Crystal; System; Method; Result
fourth intermediate in the aqueous cleavage of the Si-O bond of SiF3-OSiH3 (a cluster model of SiO2) by H3PO4; "1 further explicit water, etchant at 1 mol/L, associative path; at this point: adduct"; ωB97M-V/SMD//B3LYP-D4; "bond order (Wiberg) of the Si–O linkage to the departing fragment 0.35; net atomic charge of the silicon centre from intrinsic atomic orbitals 1.97 e; IAO charge on the leaving O -0.81 e"
TS2 (SiF3-OSiH3 + HF, Si–O cleavage, SiO2 cluster model, aq.); "1 further explicit water, etchant at 1 mol/L, associative path; at this point: H transfer"; ωB97M-V/SMD//B3LYP-D4; "bond order (Wiberg) of the Si–O linkage to the departing fragment 0.61; net atomic charge of the silicon centre from intrinsic atomic orbitals 2.06 e; IAO charge on the leaving O -1.04 e"
first intermediate in the aqueous cleavage of the Si-O bond of SiF3-OHf(OH)3 (a cluster model of a silicate of Hf) by HF with H3O⁺; "3 further explicit waters, etchant at 1 mol/L, its parts already together, associative path; at this point: adduct"; ωB97M-V/SMD//B3LYP-D4; "bond order (Wiberg) of the Si–O linkage to the departing fragment 0.74; net atomic charge of the silicon centre from intrinsic atomic orbitals 2.04 e; IAO charge on the leaving O -0.91 e"
the second transition state in the aqueous cleavage of the Si-O bond of SiF3-OSiH3 (a cluster model of SiO2) by HF2⁻; "4 further explicit waters, etchant at 1 mol/L, associative path; at this point: Si-F forms and 3 H transfers"; ωB97M-V/SMD//B3LYP-D4; "bond order (Wiberg) of the Si–O linkage to the departing fragment 0.61; net atomic charge of the silicon centre from intrinsic atomic orbitals 2.01 e; IAO charge on the leaving O -1.01 e; Wiberg index of the developing Si···F bond 0.12"